Computed values

| Crystal | System | Theory | Remark | Result |
|---|---|---|---|---|
| slab model of the orthorhombic Pca21 HfO2 (100) surface (free-standing, 4 cation layers) | polar c axis, 2 O replaced with F (2 F per O) on each face of a 25 Å² surface cell | r²SCAN+rVV10 | not checked against measurements | mean d(cation–F) for 1-coordinate F at the surface 1.90 Å; mean net atomic charge from Bader analysis for surface fluorine bound to 1 cation -0.66 e; mean d(M–F_2c) at the surface 2.09 Å; mean QTAIM charge of surface F with 2 nearest-neighbour cations -0.73 e; mean d(M–O_3c) at the surface 2.11 Å; mean QTAIM charge of surface O with 3 nearest-neighbour cations -1.32 e |
| slab model of the orthorhombic Pca21 ZrO2 (111) surface (free-standing, 2 cation layers) | polar axis [001], substitutions of 2 F for one O, 4 per side per 46 Å², surfaces named by the polarization before relaxation | r²SCAN+rVV10 | not checked against measurements; the film left that phase as it relaxed, and what it became depends on the search; the phase may yet survive in DFT | mean bond length of F bound to 1 cation (at the polarization's positive face) 1.88 Å; mean Bader charge of F bound to 1 cation (at the polarization's positive face) -0.65 e; mean M–(μ_2-F) bond distance on the face with positive bound charge 2.13 Å; average net atomic charge (Bader) of fluorine with 2 cation neighbors at the polarization's positive face -0.73 e; mean M–(μ_3-F) bond distance on the face with positive bound charge 2.24 Å; average net atomic charge (Bader) of fluorine with 3 cation neighbors at the polarization's positive face -0.79 e |
| a free-standing (100) film of 6 cation layers cut from monoclinic (P21/c) Hf0.5Zr0.5O2 | Hf and Zr in alternate planes, with 1 HF taken up on each face per 27 Å² cell | r²SCAN+rVV10 | not checked against measurements | mean d(cation–F) for 1-coordinate F at the surface 1.96 Å; mean net atomic charge from Bader analysis for surface fluorine bound to 1 cation -0.73 e; mean d(M–O_2c) at the surface 1.96 Å; mean QTAIM charge of surface O with 2 nearest-neighbour cations -1.20 e; mean d(M–O_4c) at the surface 2.22 Å; mean QTAIM charge of surface O with 4 nearest-neighbour cations -1.37 e |